{"compound": "β-Si₃N₄(0001) with 6.0 NH₂/nm² and 6.0 NH/nm²", "system": "band of the wag of NH2 bonded to Hf and Si (mixed with the twist of NH2 bonded to Hf and Si; antisymmetric Si-N stretch of N bonded to Hf and two Si; the 2nd highest in wavenumber of 4 such; one mode per cell) at the reacting site after the step N-H* + HfI4 → N-HfI3* + HI, slab model with a cell area of 1.5 nm²", "method": "rev-vdW-DF2", "remark": "not checked against measurements; the product may have lower forms", "surface-normal component of the infrared intensity per cell [km/mol]": 4.6}
{"compound": "C₂H₄* → CH₂CH* + H* on the Al-terminated NiAl(100) surface", "method": "rev-vdW-DF2", "carbon-hydrogen distance in the activated complex (bond being broken) [angstrom]": 1.89, "rigid-slab imaginary frequency at the first-order saddle point, given as a positive number [cm⁻¹]": 715, "transition-state net Bader charge of the adsorbate [e]": -1.64, "ZPE difference between transition state and initial state [eV]": -0.18}
{"compound": "gaseous HF", "system": "name: hydrogen fluoride", "method": "binary-encounter-Bethe (BEB) theory on G0W0 levels//ωB97X-D3(BJ)", "remark": "not checked against measurements", "total electron-impact ionization cross section Q_ion(20 eV) [Å²]": 0.187, "total electron-impact ionization cross section Q_ion(30 eV) [Å²]": 0.728, "total electron-impact ionization cross section Q_ion(50 eV) [Å²]": 1.33, "total electron-impact ionization cross section Q_ion(70 eV) [Å²]": 1.60, "total electron-impact ionization cross section Q_ion(100 eV) [Å²]": 1.73, "total electron-impact ionization cross section Q_ion(200 eV) [Å²]": 1.60}
{"compound": "two-dimensional SiTe monolayer with the SnS-type lattice", "system": "undisplaced configuration, lattice relaxed independently", "method": "PBEsol", "remark": "not checked against measurements; the gap closes away from the polar form, so it's sensitive to the k-mesh; the gap closes, so it's sensitive to the k-mesh", "relative energy (polar phase set to zero) [meV per 4-atom cell]": 29.39}
{"compound": "thermal ALD of W on W(110) from W((CH₃)₃CN)2(N(CH₃)₂)2, then O₃, then H₂", "system": "doses: 10 Pa for 2 s then 100 Pa for 10 s then 100 Pa for 10 s, with 5 s purges", "method": "a mean-field microkinetic model on optB88-vdW//rev-vdW-DF2 (worse than guessing on published processes)", "remark": "this model missed its lab check; the model has no sink for the precursor's carbon, so any that stays limits growth; saturation is unsure, as dense layers rebuild the surface; no growth of W, with solid W17O47 favoured; that may be false, as this functional puts deposition too far uphill", "net W gain per ALD cycle at a substrate temperature of 100 °C [atoms/nm²]": 0.00, "net W gain per ALD cycle at a substrate temperature of 200 °C [atoms/nm²]": 0.00, "net W gain per ALD cycle at a substrate temperature of 300 °C [atoms/nm²]": 0.00}
{"compound": "amorphous SiO2 with 1.4 free OH per nm²", "system": "etch step (*O)3Si(OH) + HF(g) + NH3(g) → (*O)3SiF + H2O(g) + NH3(g) (HF replacing OH, with NH3 as the proton's relay), at the Si that starts bonded to O at 1.62, O at 1.63, O at 1.65 and O at 1.66 Å, whose 1.62 Å bond breaks, 1.45 nm² cell", "method": "transition-state theory on HSE06-D3(BJ)//r2SCAN+rVV10 with a ωB97M-V cluster correction", "remark": "r2SCAN+rVV10 missed its lab check on barriers; a lower path may exist; one patch of a glass that a learned potential made; one site of one small amorphous model; the products lie above the transition state; the surface is metastable, as it has a lower form", "log10 of the rate constant in s⁻¹ for passage from the adsorbed state through the TS at 25 °C": 2.0, "log10 of the rate constant in s⁻¹ for passage from the adsorbed state through the TS at 250 °C": 7.0, "log10 of the rate constant in s⁻¹ for passage from the adsorbed state through the TS at 600 °C": 9.7}
{"compound": "lone Co adatom at a square-microfaceted A step on Rh(111)", "method": "transition-state theory on RPBE with PBEsol's prefactor", "remark": "the same calculation in r2SCAN+rVV10 missed its lab check on barriers", "hopping rate per path for step descent at 25 °C [s⁻¹]": 110000, "hopping rate per path for step descent at 100 °C [s⁻¹]": 3.3e+06, "hopping rate per path for step descent at 250 °C [s⁻¹]": 1.7e+08, "hopping rate per path for step descent at 400 °C [s⁻¹]": 1.5e+09}
{"compound": "O-doped AlAs (F-43m, 6.8×10²⁰ cm⁻³, 3.12% of As sites substituted)", "system": "periodic array of neutral dopants, at the undoped r2SCAN lattice, a competing form, site symmetry -43m", "method": "r2SCAN", "remark": "not checked against measurements", "E_rel vs. the preferred configuration of 3m site symmetry [eV]": 0.54, "mean radius R1 of the first coordination shell of O [angstrom]": 2.118, "deviation of the oxygen position from the ideal site [angstrom]": 0.00, "mag. moment/dopant [μ_B]": 0.78}
{"compound": "anatase TiO₂ (I41/amd) with Si at 3.12% of the Ti positions and a dopant density of 9.1 × 10²⁰ /cm³", "system": "periodic charge-neutral doping, pristine r2SCAN lattice constants, SOC not included", "method": "LAK on r2SCAN geometries", "remark": "not checked against measurements", "calculated band gap Eg of the undoped host [eV]": 2.745}
{"compound": "N₂H₄ on a Ge(100)-(2×1) slab whose dimers each hold one OH and one H, with all OH on the same side of the row", "system": "coverage 0.78 × 10¹⁴ cm⁻², molecular state", "method": "r2SCAN+rVV10", "deformation energy of the surface [eV]": 0.10, "deformation energy of the adsorbate [eV]": 0.01, "interaction energy of the deformed adsorbate and surface [eV]": -0.96, "nonlocal dispersion contribution to the adsorption energy [eV]": -0.20, "change in zero-point energy upon adsorption [eV]": 0.07, "top harmonic vibrational wavenumber of the adsorbate [cm⁻¹]": 3528}
{"compound": "RhAl", "space_group": "Pm3̄m, cubic", "system": "Ti on the Al site (Ti_Al), element-rich limits at μi = μi(pure element) or where a vacancy formation energy reaches zero, other compounds neglected", "method": "r2SCAN", "remark": "not checked against measurements", "dissolution energy of Ti from bulk Ti (Rh-rich) [eV]": -1.65, "dissolution energy of Ti from bulk Ti (Al-rich) [eV]": 0.13}
{"compound": "the gas-phase abstraction Ti(CH3)Cl3 + SiCl3 → Ti(CH3)Cl2 + SiCl4", "method": "ωB97M-V//ωB97X-D3(BJ)", "Eckart tunneling correction factor for the highest transition state at 100 °C": 1, "Eckart tunneling correction factor for the highest transition state at 200 °C": 1, "Eckart tunneling correction factor for the highest transition state at 300 °C": 1, "Eckart tunneling correction factor for the highest transition state at 400 °C": 1}
{"compound": "a-Ga-Zn-O (cation ratio Ga:Zn = 2:1)", "system": "O atom (bonded to 2 Ga and 1 Zn; to 2 Ga and 2 Zn without the defect; 3.65 Å from the defect) at interstitial H (charge +1; as a hydroxyl; nearest metals Ga at 2.3 Å, Zn at 2.6 Å, Zn at 2.6 Å, Ga at 3.1 Å and Zn at 3.1 Å)", "method": "r2SCAN", "remark": "not checked against measurements; a learned potential made the glass; without the cell's charged background, about 0.2 eV higher per unit of positive charge; with the core hole its sign may differ", "O 1s BE shift (initial state only) vs. mean O BE of the defect-free film [eV]": -0.22, "initial-state contribution to the O 1s binding energy shift, referenced to the same atom with no defect present [eV]": -0.41}
{"compound": "WOCl₄* dissociation into WOCl₃* and Cl* on the Si-terminated (112) surface of tetragonal WSi₂ with 5.6 preadsorbed I atoms per nm²", "system": "periodic surface cell of 1.24 square nanometres", "method": "optB88-vdW//rev-vdW-DF2", "remark": "the same calculation in rev-vdW-DF2 missed its lab check on clean surfaces' barriers; the layer has a lower arrangement that the search missed; the barrier may be too high, as the path starts above the reactants' lowest state; the saddle has no imaginary mode on a rigid slab; the surface itself rearranges; the layer rearranges into a higher form than its reference, and a lower one may exist; may include a further rebuilding of the surface; any barrier to entering the layer is left out", "apparent activation energy relative to the gas-phase reactant [eV]": -0.01}
{"compound": "a-InGaZnO (In:Ga:Zn = 1:2:1)", "system": "O atom (of a hydroxyl; neighbours Ga at 1.89 Å (which has 5 O), Zn at 2.00 Å (4 O); H at 0.976 Å; 0.98 Å from the defect) at interstitial H (charge +1; as a hydroxyl; nearest metals Ga at 2.4 Å, Zn at 2.6 Å, Ga at 2.7 Å, Ga at 3.3 Å and In at 3.4 Å), broadened by 1 eV, energy scale aligned to the experimental peak of ZnO", "method": "LAK with a full core hole on r2SCAN geometries", "remark": "not checked against measurements; a learned potential made the glass", "X-ray absorption cross section at the single peak of the oxygen K edge [Mb]": 1.70}
{"compound": "a-Ga-Zn-O (cation ratio Ga:Zn = 5:1)", "system": "Ga atom (neighbours O at 1.87, 1.89 and 1.94 Å; H at 1.54 Å; nearest metal Ga at 3.04 Å; 1.54 Å from the defect) at an O vacancy with one H 2.0 Å away (charge -1; as H on metal; the missing O was bonded to 3 Ga; the metals nearest to the vacant site are Ga at 1.2 Å, Ga at 1.5 Å, Ga at 2.9 Å, Ga at 3.3 Å and Ga at 3.5 Å)", "method": "r2SCAN", "remark": "not checked against measurements; a learned potential made the glass; metals trap two of the electrons; includes a lasting rearrangement of the glass; without the cell's charged background, about 0.2 eV higher per unit of positive charge; with the core hole its sign may differ", "Ga 1s BE shift (initial state only) vs. mean Ga BE of the defect-free film [eV]": 0.09, "initial-state contribution to the Ga 1s binding energy shift, referenced to the same atom with no defect present [eV]": -0.53}